Relaxed structures from a DFT study of RuCp2 adsorbed on bare monoclinic ZrO2(001)

They can include metastable forms and reference structures, such as a clean host or a free molecule. Learned potentials proposed many of the starting structures, and made any amorphous part.

A slab (C10H10O64RuZr32), relaxed in r2SCAN+rVV10 with the first 24 atoms held:
117
Lattice="10.2553 0 0 0 10.4642 0 0 0 31" pbc="T T F"
O 4.068 3.734 5
O 9.196 3.734 5
O 4.068 8.966 5
O 9.196 8.966 5
O 1.314 1.067 5.239
O 6.441 1.067 5.239
O 1.314 6.299 5.239
O 6.441 6.299 5.239
Zr 2.827 5.001 5.897
Zr 7.954 5.001 5.897
Zr 2.827 10.233 5.897
Zr 7.954 10.233 5.897
Zr 0.121 2.426 6.085
Zr 5.249 2.426 6.085
Zr 0.121 7.658 6.085
Zr 5.249 7.658 6.085
O 1.55 3.726 6.686
O 6.678 3.726 6.686
O 1.55 8.959 6.686
O 6.678 8.959 6.686
O 3.697 1.302 6.989
O 8.825 1.302 6.989
O 3.697 6.534 6.989
O 8.825 6.534 6.989
O 3.954 3.996 7.613
O 9.086 3.978 7.595
O 3.949 9.221 7.637
O 9.093 9.227 7.567
O 0.938 6.811 7.949
O 0.928 1.588 7.976
O 6.051 1.575 7.996
O 6.057 6.81 7.97
Zr 2.495 2.833 8.505
Zr 7.625 2.835 8.502
Zr 2.489 8.063 8.518
Zr 7.64 8.059 8.47
Zr 4.811 0.224 8.849
Zr 9.937 0.226 8.804
Zr 9.965 5.444 8.79
Zr 4.8 5.477 8.81
O 1.247 4.164 9.35
O 6.356 4.195 9.326
O 1.26 9.446 9.33
O 6.333 9.366 9.364
O 3.274 6.549 9.717
O 8.421 6.537 9.696
O 3.25 1.323 9.772
O 8.371 1.301 9.754
O 8.773 9.115 10.097
O 3.616 3.885 10.248
O 8.728 3.857 10.207
O 3.639 9.147 10.312
O 0.585 6.289 10.568
O 0.494 1.035 10.673
O 5.611 1.014 10.709
O 5.67 6.303 10.688
Zr 7.215 4.965 11.126
Zr 7.246 10.197 11.136
Zr 2.102 5.033 11.165
Zr 2.087 10.265 11.181
Zr 9.584 7.656 11.37
Zr 9.447 2.342 11.53
Zr 4.365 2.395 11.507
Zr 4.51 7.702 11.543
O 0.966 8.805 11.926
O 5.901 3.655 11.982
O 0.67 3.788 12.019
O 6.02 8.957 12.149
O 3.013 6.55 12.344
O 8.1 6.486 12.293
O 7.904 1.215 12.423
O 2.807 1.345 12.451
O 8.558 9.108 12.652
O 8.264 3.908 12.876
O 3.105 4.004 12.941
O 0.251 6.734 13.195
O 3.175 9.318 13.161
O 0.038 1.566 13.329
O 5.182 1.549 13.469
O 5.335 6.946 13.486
Zr 1.455 2.893 13.815
Zr 7.192 7.862 13.773
Zr 6.718 2.855 13.889
Zr 9.316 5.337 13.943
Zr 1.611 8.065 13.866
Zr 4.034 5.535 14.046
Zr 8.911 0.126 14.179
Zr 3.725 0.52 14.263
O 5.502 4.236 14.713
O 0.379 9.415 14.665
O 0.413 4.193 14.851
O 8.085 6.453 14.94
H 4.683 8.84 14.894
O 7.447 9.402 14.943
O 7.929 1.762 15.002
O 2.704 6.665 14.96
O 2.515 1.744 15.089
C 4.421 8.938 15.944
H 4.88 2.668 16.04
H 2.187 9.487 16.006
C 3.106 9.164 16.497
H 6.327 8.261 16.892
C 4.924 2.146 16.984
C 5.279 8.496 16.999
H 7.055 1.501 17.116
Ru 4.537 0.037 17.451
C 6.09 1.584 17.592
H 2.829 2.382 17.72
C 3.84 2.058 17.908
C 3.171 8.864 17.886
C 4.502 8.446 18.188
H 2.349 8.943 18.58
C 5.721 1.15 18.898
C 4.335 1.444 19.095
H 4.867 8.167 19.164
H 6.369 0.659 19.607
H 3.758 1.217 19.978

A slab (C10H10O64RuZr32), relaxed in r2SCAN+rVV10 with the first 24 atoms held:
117
Lattice="10.2553 0 0 0 10.4642 0 0 0 31" pbc="T T F"
O 4.068 3.734 5
O 9.196 3.734 5
O 4.068 8.966 5
O 9.196 8.966 5
O 1.314 1.067 5.239
O 6.441 1.067 5.239
O 1.314 6.299 5.239
O 6.441 6.299 5.239
Zr 2.827 5.001 5.897
Zr 7.954 5.001 5.897
Zr 2.827 10.233 5.897
Zr 7.954 10.233 5.897
Zr 0.121 2.426 6.085
Zr 5.249 2.426 6.085
Zr 0.121 7.658 6.085
Zr 5.249 7.658 6.085
O 1.55 3.726 6.686
O 6.678 3.726 6.686
O 1.55 8.959 6.686
O 6.678 8.959 6.686
O 3.697 1.302 6.989
O 8.825 1.302 6.989
O 3.697 6.534 6.989
O 8.825 6.534 6.989
O 3.964 3.995 7.566
O 9.08 3.986 7.632
O 3.955 9.211 7.602
O 9.08 9.231 7.615
O 0.929 1.576 7.973
O 6.065 1.576 7.951
O 0.926 6.808 7.991
O 6.055 6.82 7.972
Zr 2.513 2.825 8.473
Zr 7.623 2.823 8.512
Zr 2.492 8.072 8.508
Zr 7.622 8.066 8.503
Zr 4.837 0.212 8.797
Zr 9.926 0.247 8.818
Zr 4.798 5.465 8.796
Zr 9.945 5.454 8.841
O 6.385 4.215 9.312
O 1.217 9.419 9.343
O 1.213 4.136 9.363
O 6.368 9.389 9.357
O 3.293 1.308 9.702
O 8.393 1.31 9.721
O 3.24 6.537 9.751
O 8.385 6.552 9.756
O 3.652 3.885 10.1
O 3.59 9.093 10.222
O 8.741 9.116 10.248
O 8.768 3.904 10.3
O 5.712 1.054 10.577
O 0.535 1.074 10.695
O 0.494 6.252 10.699
O 5.618 6.274 10.662
Zr 2.124 4.96 11.14
Zr 7.202 5.023 11.134
Zr 2.077 10.201 11.143
Zr 7.228 10.26 11.172
Zr 4.459 2.426 11.38
Zr 4.318 7.579 11.538
Zr 9.508 7.631 11.493
Zr 9.625 2.47 11.568
O 6.107 3.574 11.926
O 0.756 8.906 12.014
O 5.789 9.031 12.036
O 0.899 3.716 12.152
O 2.976 1.252 12.299
O 8.135 1.3 12.36
O 2.793 6.437 12.422
O 7.938 6.55 12.413
O 3.439 3.871 12.657
O 3.12 9.133 12.901
O 8.23 9.223 12.945
O 8.363 4.014 13.149
O 5.377 1.512 13.213
O 5.171 6.806 13.334
O 0.073 6.76 13.435
O 0.219 1.678 13.49
Zr 2.057 2.628 13.784
Zr 6.581 8.136 13.833
Zr 4.185 0.104 13.947
Zr 6.757 2.827 13.876
Zr 1.57 8.082 13.928
Zr 9.169 0.282 14.065
Zr 3.803 5.357 14.179
Zr 8.834 5.731 14.152
O 5.565 4.202 14.667
O 0.336 9.427 14.772
O 2.945 1.207 14.944
O 2.356 4.16 14.945
O 5.544 9.437 14.866
O 7.863 1.455 14.991
O 2.784 6.965 15.011
O 7.668 6.966 15.051
H 7.658 4.795 16.398
C 8.725 4.66 16.562
C 9.712 5.732 16.732
H 9.514 6.793 16.659
H 8.937 2.445 16.767
C 9.399 3.417 16.835
C 0.697 5.117 17.09
C 0.499 3.71 17.16
H 1.63 5.638 17.226
H 1.264 2.985 17.386
Ru 9.424 4.692 18.596
H 6.786 5.251 19.715
C 7.804 5.057 20.014
H 8.704 7.104 20.078
H 7.862 2.826 20.201
C 8.821 6.039 20.204
C 8.376 3.772 20.265
C 9.749 3.962 20.614
C 10.024 5.364 20.575
H 0.718 5.83 20.787
H 0.199 3.184 20.86

A slab (C10H10O64RuZr32), relaxed in r2SCAN+rVV10 with the first 24 atoms held:
117
Lattice="10.2553 0 0 0 10.4642 0 0 0 31" pbc="T T F"
O 4.068 3.734 5
O 9.196 3.734 5
O 4.068 8.966 5
O 9.196 8.966 5
O 1.314 1.067 5.239
O 6.441 1.067 5.239
O 1.314 6.299 5.239
O 6.441 6.299 5.239
Zr 2.827 5.001 5.897
Zr 7.954 5.001 5.897
Zr 2.827 10.233 5.897
Zr 7.954 10.233 5.897
Zr 0.121 2.426 6.085
Zr 5.249 2.426 6.085
Zr 0.121 7.658 6.085
Zr 5.249 7.658 6.085
O 1.55 3.726 6.686
O 6.678 3.726 6.686
O 1.55 8.959 6.686
O 6.678 8.959 6.686
O 3.697 1.302 6.989
O 8.825 1.302 6.989
O 3.697 6.534 6.989
O 8.825 6.534 6.989
O 3.953 3.988 7.611
O 9.082 3.991 7.607
O 3.948 9.224 7.626
O 9.084 9.222 7.607
O 0.929 1.586 7.973
O 6.052 1.587 7.978
O 0.929 6.82 7.967
O 6.058 6.817 7.97
Zr 2.489 2.842 8.507
Zr 7.619 2.842 8.5
Zr 2.481 8.078 8.514
Zr 7.621 8.073 8.5
Zr 4.808 0.239 8.82
Zr 9.941 0.233 8.812
Zr 4.809 5.467 8.805
Zr 9.936 5.472 8.806
O 1.234 4.195 9.331
O 6.363 4.19 9.331
O 1.235 9.426 9.347
O 6.365 9.426 9.327
O 3.262 1.329 9.744
O 8.395 1.332 9.735
O 3.275 6.566 9.729
O 8.398 6.565 9.731
O 3.611 3.891 10.247
O 8.741 3.901 10.234
O 8.755 9.135 10.232
O 3.612 9.139 10.283
O 0.518 1.046 10.649
O 0.532 6.291 10.632
O 5.647 6.263 10.646
O 5.635 1.029 10.67
Zr 2.079 5.005 11.161
Zr 7.203 4.989 11.164
Zr 7.207 10.225 11.159
Zr 2.084 10.255 11.193
Zr 4.371 2.38 11.5
Zr 9.508 2.396 11.471
Zr 4.412 7.623 11.477
Zr 9.533 7.635 11.472
O 5.958 3.624 11.998
O 0.804 3.671 11.992
O 5.996 8.845 11.976
O 0.868 8.874 12.022
O 2.896 1.266 12.393
O 8.024 1.255 12.375
O 2.929 6.496 12.361
O 8.059 6.48 12.359
O 8.361 9.159 12.946
O 3.182 3.94 12.963
O 8.319 3.929 12.964
O 3.217 9.204 13.111
O 0.175 1.517 13.286
O 0.205 6.751 13.289
O 5.324 6.759 13.306
O 5.284 1.518 13.364
Zr 1.612 2.822 13.87
Zr 6.774 2.8 13.87
Zr 1.633 8.047 13.903
Zr 6.815 8.018 13.857
Zr 9.17 0.234 14.074
Zr 4.054 5.458 14.06
Zr 9.195 5.458 14.069
Zr 4.068 0.243 14.259
O 0.415 4.174 14.749
O 5.588 4.182 14.708
O 5.718 9.415 14.705
O 0.413 9.401 14.75
O 7.951 1.514 14.991
O 2.733 1.577 14.986
O 2.774 6.661 14.969
O 7.968 6.719 14.988
H 3.406 8.834 15.631
H 5.098 2.2 15.894
C 3.386 9.065 16.69
C 5.084 1.941 16.941
H 1.444 10.102 17.065
H 7.006 0.867 17.284
H 5.274 8.011 17.274
H 3.147 2.88 17.544
C 2.326 9.63 17.465
C 4.367 8.513 17.573
C 6.098 1.279 17.694
C 4.05 2.364 17.828
Ru 4.207 0.192 17.914
C 2.661 9.434 18.837
C 3.912 8.742 18.903
C 5.689 1.292 19.06
C 4.428 1.965 19.144
H 2.075 9.762 19.681
H 4.43 8.456 19.806
H 6.232 0.863 19.888
H 3.857 2.13 20.044
